crystal; symmetry; functional; result
Pb₃Zr₅Se; P6₃/mcm; phonons alone in r²SCAN, at 300 K; electron MFP at 300 K 7.8 nm
SrGeO₃; P6₃/mmc; r2SCAN meta-GGA; net magnetization 0.0 Bohr magnetons per atom
CdLu₂S₄ thiospinel; -; r2SCAN meta-GGA; "directionally averaged lattice thermal conductivity κl at 300 K for a monoisotopic composition (Peierls–Boltzmann equation, r2SCAN) 7.38 W/(m K); four-phonon scattering fraction for heat-carrying modes at 300 K from the Boltzmann transport equation with r2SCAN 9 %"
WNd₂O₆; P2₁2₁2₁; r²SCAN, of the electrons alone, at long wavelengths; "n 2.088; birefringence 0.034"